DFT results

According to MPB, on r2SCAN with the gap of HSE06, AuTaO3 (C2/m) has a minimum pitch between two waveguides at 633 nm of 778 nm.
At the MPB, on r2SCAN with the gap of HSE06 level, SrLaNb₂O₃N₃ (Pmc2₁) shows a minimum pitch between two waveguides at 633 nm of 630 nm.
According to MPB, on r2SCAN+rVV10 with the gap of HSE06, mercury titanate (R3̄) has a minimum pitch between two waveguides at 633 nm of 743 nm.
At the MPB, on r2SCAN with the gap of HSE06 level, gamma-Bi₂MoO₆ shows a minimum pitch between two waveguides at 633 nm of 726 nm.
At the MPB, on r2SCAN with the gap of HSE06 level, defect chalcopyrite zinc aluminum telluride shows a minimum pitch between two waveguides at 633 nm of 578 nm.
At the MPB, on r2SCAN with the gap of HSE06 level, YAgOTe (P4/nmm) shows a minimum pitch between two waveguides at 633 nm of 536 nm.
At the MPB, on r2SCAN with the gap of HSE06 level, ZnBeTe₂ (I4̄2d) shows a minimum pitch between two waveguides at 633 nm of 595 nm.